Simulation summary

* PtCo4Mo (F-43m, No. 216): DFT-r2SCAN (remark: doubtful) density of states N(E) averaged over approximately EF ± 0.4 eV 1.073 states/eV per atom, spin polarization near the Fermi level -48.93 %, max. atomic spin moment ms 1.887 μ_B
* Ni2PtPdGe2 (P4mm, No. 99), periodic 1/1 multilayer: DFT-PBEsol density of states N(E) averaged over approximately EF ± 0.4 eV 0.239 states/eV per atom